DFT results

Task: estimate the r2SCAN result for ordered SrZn2Sn0.5Si1.5 [#115].
Answer: atomic volume 20.4 Å³/atom

Q: What does MACE-MPA-0 (machine-learned potential) give for Mg3Au2InGe3 (magnesium gold indium germanide) [#8]?
A: The Debye temperature derived from elastic moduli is 154.8 K.